Calculated properties

With SevenNet-0 (machine-learned potential), we obtain for cubic Al$_4$Cr$_3$Mn$_4$Mo$_4$W (P$\bar{4}$3m, cubic) a polycrystalline shear wave velocity of 2.594 km/s and a Debye temperature from elastic wave velocities of 364.3 K.
With Stillinger-Weber (force field), we obtain for Cd2Zn5HgS2Te6 (Amm2) a polycrystalline shear wave velocity of 2.000 km/s and a Debye temperature from elastic wave velocities of 219.7 K.
With DFT-PBEsol, we obtain for trigonal AgCo$_3$Ir$_2$ (P3m1, trigonal) a polycrystalline shear wave velocity of 2.612 km/s and a Debye temperature from elastic wave velocities of 370.7 K.
Calculations on Cd5Hg7S10Se2 (Pm) with Stillinger-Weber (force field) yield a polycrystalline shear wave velocity of 2.102 km/s and a Debye temperature from elastic wave velocities of 237.5 K.
With MACE-MPA-0 (machine-learned potential), we obtain for Zn2Ge2Sb3As (C2) a polycrystalline shear wave velocity of 1.818 km/s and a Debye temperature from elastic wave velocities of 200.6 K.
With PET-OMat-S (machine-learned potential), we obtain for TiV5Co5Ir (Cm) a polycrystalline shear wave velocity of 2.226 km/s and a Debye temperature from elastic wave velocities of 321.2 K.
With DFT-PBEsol, we obtain for monoclinic NbO$_4$Y (P2/c, monoclinic) a polycrystalline shear wave velocity of 3.505 km/s and a Debye temperature from elastic wave velocities of 509.6 K.
Calculations on monoclinic Au$_6$Ba$_3$Cd$_2$Mg$_3$Zn (C2, monoclinic) with SevenNet-l3i5 (machine-learned potential) yield a polycrystalline shear wave velocity of 1.191 km/s and a Debye temperature from elastic wave velocities of 134.9 K.
Calculations on orthorhombic AsLa$_4$P$_3$Pd$_2$Pt$_2$ (Imm2, orthorhombic) with MACE-MPA-0 (machine-learned potential) yield a polycrystalline shear wave velocity of 2.095 km/s and a Debye temperature from elastic wave velocities of 250.8 K.
Calculations on monoclinic Cd$_3$MgSe$_4$Te$_2$Zn$_2$ (Cm, monoclinic) with MACE-MPA-0 (machine-learned potential) yield a polycrystalline shear wave velocity of 1.792 km/s and a Debye temperature from elastic wave velocities of 193.5 K.
With PET-MAD-S 1.6 (machine-learned potential), we obtain for orthorhombic GeNSc$_4$Sn (Cmcm, orthorhombic) a polycrystalline shear wave velocity of 3.460 km/s and a Debye temperature from elastic wave velocities of 425.8 K.
Calculations on orthorhombic In$_2$N$_6$ScY$_3$ (Pmmm, orthorhombic) with DFT-r2SCAN yield a polycrystalline shear wave velocity of 4.214 km/s and a Debye temperature from elastic wave velocities of 584.0 K.
Calculations on triclinic Br$_9$I$_3$Pt$_4$ (P1, triclinic) with PET-OMat-S+D3(BJ) (machine-learned potential) yield a polycrystalline shear wave velocity of 1.422 km/s and a Debye temperature from elastic wave velocities of 154.5 K.
Calculations on monoclinic Cd$_2$Hg$_2$S$_3$Se$_2$Zn (Cm, monoclinic) with Stillinger-Weber (force field) yield a polycrystalline shear wave velocity of 2.174 km/s and a Debye temperature from elastic wave velocities of 247.0 K.
Calculations on Fe4Pt4Pd2Mn5Ni (P2/m) with PET-OMat-S (machine-learned potential) (remark: not the ground state) yield a polycrystalline shear wave velocity of 2.497 km/s and a Debye temperature from elastic wave velocities of 346.6 K.
With PET-MAD-S 1.6 (machine-learned potential), we obtain for orthorhombic Br$_6$CsKPb$_2$ (Amm2, orthorhombic) a polycrystalline shear wave velocity of 1.261 km/s and a Debye temperature from elastic wave velocities of 126.3 K.
With PET-OMat-S (machine-learned potential), we obtain for orthorhombic CoGe$_2$Ni$_3$Si$_2$Y$_2$ (I2$_1$2$_1$2$_1$, orthorhombic) a polycrystalline shear wave velocity of 2.885 km/s and a Debye temperature from elastic wave velocities of 386.5 K.
With PET-OMAD-S (machine-learned potential), we obtain for monoclinic CdHg$_2$Se$_3$TeZn (Cm, monoclinic) a polycrystalline shear wave velocity of 1.526 km/s and a Debye temperature from elastic wave velocities of 167.7 K.
Calculations on monoclinic BiClO$_2$Sr (P2$_1$/m, monoclinic) with DFT-PBEsol yield a polycrystalline shear wave velocity of 1.751 km/s and a Debye temperature from elastic wave velocities of 210.1 K.
Calculations on rhombohedral Ba$_3$O$_3$Sr (R3m, rhombohedral) with DFT-r2SCAN yield a polycrystalline shear wave velocity of 1.588 km/s and a Debye temperature from elastic wave velocities of 170.7 K.
With PET-MAD-S 1.6 (machine-learned potential), we obtain for monoclinic Ba$_2$CaS$_2$Se$_2$Sr (P2/m, monoclinic) a polycrystalline shear wave velocity of 2.664 km/s and a Debye temperature from elastic wave velocities of 280.8 K.
With DFT-PBEsol, we obtain for hexagonal Pb$_7$RuSn (P$\bar{6}$, hexagonal) a polycrystalline shear wave velocity of 1.080 km/s and a Debye temperature from elastic wave velocities of 120.9 K.
With PET-OMat-S (machine-learned potential), we obtain for monoclinic Ga$_8$Ir$_2$NiPtSr$_4$ (Cm, monoclinic) a polycrystalline shear wave velocity of 1.769 km/s and a Debye temperature from elastic wave velocities of 212.0 K.
With PET-OMat-S (machine-learned potential), we obtain for orthorhombic Nb$_2$Ta$_2$W$_5$ (Immm, orthorhombic) a polycrystalline shear wave velocity of 2.214 km/s and a Debye temperature from elastic wave velocities of 288.3 K.